Simulation summary

formula, system, functional, remark, energy of the reaction-path end point relative to the neutral site and H2 at infinite separation [eV]
V_O near the interface of orthorhombic Hf0.5Zr0.5O2 with its (100) face on amorphous Al2O3, "0.0 Å into the amorphous Al2O3 from interface 1, total charge 0, reaction: among the atoms of the O vacancy + H2, a step that breaks Al-H and Al-H and forms Zr-H and Hf-H", r²SCAN+rVV10, one path at one site in one model; the products have a lower arrangement; not checked against measurements, -1.22
an O vacancy near the interface of amorphous HfO2 on amorphous SiO2, "2.7 Å into the amorphous HfO2 from interface 1, total charge 0, reaction: the O vacancy + H2 → 2 H on its cations", HISS, one path at one site in one model; an end point may not be fully relaxed; the path dips below its end; not checked against measurements, -1.24
regular In-O bond near the a-Al2O3/a-InGaZnO4 interface, "3.3 Å into the amorphous InGaZnO4 from interface 2, total charge 0, reaction: In-O + H2 → In-H + H-O", r²SCAN+rVV10, one path at one site in one model; may include a change elsewhere in the stack; the products have a lower arrangement; not checked against measurements, 0.94
an O vacancy near the interface of amorphous Al2O3 on amorphous InGaZn4O7, "5.1 Å into the amorphous Al2O3 from interface 2, total charge 0, reaction: the O vacancy + H2 → 2 H on its cations", RPBE, one path at one site in one model; not checked against measurements, -0.32
regular Al-O bond near the interface of Al2O3 on Al0.25Ga0.75N(0001), "1.6 Å into the amorphous Al2O3 from interface 1, the Ga face, (0001), of Al0.25Ga0.75N against Al2O3, total charge 0, reaction: Al-O + H2 → Al-H + H-O", RPBE, one path at one site in one model; the end is hardly a minimum; not checked against measurements, 2.66
missing O atom near the interface of amorphous Al2O3 with amorphous InGa3Zn2O8, "1.9 Å into the amorphous Al2O3 from interface 2, total charge 0, reaction: the O vacancy + H2 → 2 H on its cations", RPBE, one path at one site in one model; not checked against measurements, 0.54
an O vacancy near the interface of amorphous Al2O3 on bixbyite In2O3(001), "1.9 Å into the amorphous Al2O3 from interface 1, total charge 0, reaction: the O vacancy + H2 → 2 H on its cations", r²SCAN+rVV10, one path at one site in one model; not checked against measurements, -0.30
a regular Ga-O bond near the interface of amorphous Al2O3 on β-Ga2O3(-201), "1.8 Å into the β-Ga2O3 from interface 1, total charge 0, reaction: Ga-O + H2 → Ga-H + H-O", HISS, one path at one site in one model; the products have a lower arrangement; not checked against measurements, 3.08
missing O atom near the interface of amorphous HfO2 with amorphous InGaZn4O7, "2.7 Å into the amorphous InGaZn4O7 from interface 1, total charge 0, reaction: the O vacancy + H2 → 2 H on its cations", r²SCAN, one path at one site in one model; may include a change elsewhere in the stack; not checked against measurements, 0.66
missing O atom near the interface of amorphous HfO2 with amorphous In2O3, "1.0 Å into the amorphous HfO2 from interface 1, total charge 0, reaction: the O vacancy + H2 → 2 H on its cations", r²SCAN, one path at one site in one model; an end point may not be fully relaxed; may include a change elsewhere in the stack; the path dips below its end; not checked against measurements, -0.07
missing O atom near the interface of amorphous HfO2 with amorphous InGa3Zn2O8, "5.5 Å into the amorphous HfO2 from interface 2, total charge 0, reaction: the O vacancy + H2 → 2 H on its cations", RPBE, one path at one site in one model; the H2 is bound to the site; may include a change elsewhere in the stack; not checked against measurements, -0.52
oxygen vacancy near the interface of a HfO2/SiO2 bilayer on (001)-oriented Si0.75Ge0.25 strained to the lattice parameter of Si, "2.6 Å into the amorphous SiO2 from interface 1, the upper (001) face of Si0.75Ge0.25 against SiO2, total charge 0, reaction: among the atoms of Si-Si + H2, a step that breaks H-H and forms Hf-O, Si-H and Si-H", r²SCAN+rVV10, one path at one site in one model; not checked against measurements, -2.19
an O vacancy near the interface of amorphous Al2O3 on amorphous In3GaZn2O8, "0.4 Å into the amorphous Al2O3 from interface 1, total charge 0, reaction: the O vacancy + H2 → 2 H on its cations", RPBE, one path at one site in one model; may include a change elsewhere in the stack; not checked against measurements, 0.04
an O vacancy near the interface of amorphous SiO2 on amorphous InGaZnO4, "2.2 Å into the amorphous InGaZnO4 from interface 2, total charge 0, reaction: the O vacancy + H2 → 2 H on its cations", RPBE, one path at one site in one model; an end point may not be fully relaxed; the products have a lower arrangement; not checked against measurements, 1.00
O vacancy near the interface of HfO2/SiO2 on the Si(001) substrate, "1.1 Å into the amorphous HfO2 from interface 2, the first interface of SiO2 with HfO2, total charge 0, reaction: the O vacancy + H2 → 2 H on its cations", RPBE, one path at one site in one model; the H2 is bound to the site; not checked against measurements, -1.33